Computed values

FE Hf₀.₅Zr₀.₅O₂(111) (Pca2_1) between (111)-oriented iridium plates with no voltage across them, 6 cation planes thick, ordered alloy, fcc Ir strained to fit the film, abrupt single-domain model, polarization counted from cubic fluorite, with 1/2 O added for each outermost cation at its top interface, polarized toward the top interface; r2SCAN+rVV10 (remark: not checked against measurements); film-center-to-bulk ratio of out-of-plane polarization 119 %